Ba2Pt2Al in R-3m, no. 166 / HSE / calculated bandgap 0.00 eV
Mg3AgCu2 in P4/mmm / r²SCAN / average DOS within approximately ±0.2 eV of the Fermi level 0.308 states/eV per atom